First-principles data

- AlNi [Pm-3m], In dopant on an Al site: PBEsol (remark: not checked against measurements) formation energy relative to the most stable In site in the extreme Ni-rich limit, where a native defect has zero formation energy 0.00 eV, formation energy relative to the most stable In site in the extreme Al-rich limit, where a native defect has zero formation energy 0.00 eV, E_f − E_f,min for In sites at mid-range chemical potentials 0.00 eV
- NiSi [Pnma], In dopant on a Si site: r²SCAN (remark: not checked against measurements) formation energy relative to the most stable In site in the extreme Ni-rich limit, where a native defect has zero formation energy 0.00 eV, formation energy relative to the most stable In site in the extreme Si-rich limit, where a native defect has zero formation energy 0.16 eV, E_f − E_f,min for In sites at mid-range chemical potentials 0.00 eV